Calculated properties

Compound & Symmetry & Functional & Cell volume per atom [Å^3/atom] \\
\hline
Lu4N2SSn & P-6m2, hexagonal & r²SCAN & 17.6 \\